crystal  space group  experimental value  functional  result
RuCoSrO5  P2_1/c  -  r²SCAN+U  ΔH_f -1.76 eV per atom
hafnon (hafnium silicate)  -  density 6.97 g/cm³ (hafnon, calculated from X-ray cell, synthetic)  r²SCAN  crystal density 6.95 g/cc; decomposition energy (negative if stable) -40 meV per atom; atomization energy per atom 7.18 eV per atom